Calculated properties

[PBEsol+D3(BJ)] KCaF3 [Pm-3m]: lowest q = 0 optical phonon frequency ν_opt (minus sign if imaginary) = -31.14 cm^-1, mean electronic dielectric constant ε∞ = 2.094, directionally averaged long-wavelength refractive index = 1.447, ne − no = 0.000 [experimental value: KCaF3 (Pnma): refractive index 1.388 (at 589 nm)]